{"compound": "chalcopyrite As₂CdSi", "method": "r2SCAN", "volume [Å³ per atom]": 23.9}
{"compound": "(101̄4) ordered Zr₀.₅Ti₀.₅N surface", "space_group": "No. 166", "method": "r2SCAN", "remark": "on (10−14), O next to Zr, H to N", "energy of H2O's fragments side by side in r2SCAN [eV]": -1.04}
{"compound": "Br₆Li₃Lu", "space_group": "No. 5", "method": "r2SCAN+U, at the ground state's structure", "estimated depth of Ce³⁺'s 5d level below the conduction band [eV]": 1.48}
{"compound": "MgNi₂Si₂", "space_group": "No. 139", "method": "r2SCAN", "density [g/cm³]": 4.75, "energy above competing phases [meV/atom]": 52, "cohesive energy [eV/atom]": 4.47, "states at Fermi level [per eV per atom]": 0.47}
{"compound": "(001) NTiV surface", "space_group": "No. 129", "method": "r2SCAN", "work function [eV]": 3.28}
{"compound": "Sr3NiZn2", "space_group": "Pnma", "method": "r2SCAN+rVV10", "remark": "the magnetic order is undecided", "magnetic moment [μB per atom]": 0.05}
{"compound": "Ge₂P₂S₆", "space_group": "No. 7", "method": "HSE06", "calculated least direct gap [eV]": 2.95}
{"compound": "InPd₃Sr₂", "space_group": "No. 166", "method": "r2SCAN+rVV10", "elongation of the equilibrium shape": 1, "flatness of the equilibrium shape": 1, "share of the equilibrium shape on its main form of face [%]": 23, "mean surface energy of the equilibrium shape [J/m²]": 1.004, "formation energy of a 5 nm particle [eV per atom]": -0.507, "sphericity of the equilibrium shape": 0.97}
{"compound": "Al₂CoO₄", "space_group": "No. 227", "system": "neutral vacancy on the O sublattice (V_O)", "method": "r2SCAN+U", "change of the net moment by a vacancy [μB]": 0.00}
{"compound": "KNd2NbO6", "space_group": "P21/c", "method": "r2SCAN", "remark": "4f moments left out", "magnetic moment [μB per atom]": 0.00}
{"compound": "Rh₄Sc₃Si₄", "space_group": "No. 71", "method": "r2SCAN", "density [g/cm³]": 6.40, "energy above competing phases [meV/atom]": 49, "cohesive energy [eV/atom]": 5.86, "states at Fermi level [per eV per atom]": 0.44}
{"compound": "Ag2ZnIn2S5", "space_group": "Cm", "method": "HSE06", "calculated least direct gap [eV]": 1.26, "calculated band gap with spin-orbit coupling [eV]": 1.26, "density [g/cm³]": 4.70, "energy above competing phases [meV/atom]": 21}
{"compound": "CuSbTe", "space_group": "No. 12", "method": "r2SCAN+rVV10", "shear modulus [GPa]": 20, "Young's modulus [GPa]": 53}
{"compound": "La5Si3O13", "space_group": "P63/m", "method": "r2SCAN", "elongation of the equilibrium shape": 1.473, "flatness of the equilibrium shape": 1, "share of the equilibrium shape on its main form of face [%]": 67, "mean surface energy of the equilibrium shape [J/m²]": 0.61, "formation energy of a 5 nm particle [eV per atom]": -3.425, "sphericity of the equilibrium shape": 0.90}
{"compound": "LuScO2", "space_group": "R-3m", "method": "r2SCAN", "bulk modulus [GPa]": 131}
{"compound": "Cu₄GaP₁₀", "space_group": "No. 160", "method": "r2SCAN", "bulk modulus [GPa]": 87}